DFT results

Compound; Space group; Theory; Formation energy from the elements [eV per atom]; experimental value
Y2ZrO5; C2/m; DFT (r2SCAN); -3.80; -
Er2WOs3; P63/mmc; DFT (PBE); -0.30; -
V7O15; P-1; r²SCAN+U; -2.38; -
Fe2Si2O7; C2/m; DFT (r2SCAN); -2.35; -
Zr2Al3C4; P3m1; DFT (r2SCAN); -0.57; -
CaNiMn2O5; P21/m; DFT (r2SCAN); -2.15; -
U2FeOs; P213; DFT (r2SCAN); -0.04; -
BOF; P21; r²SCAN+rVV10; -2.75; B3O3F3 (phase not stated): formation enthalpy = -2454 kJ/mol (298.15 K, solution calorimetry)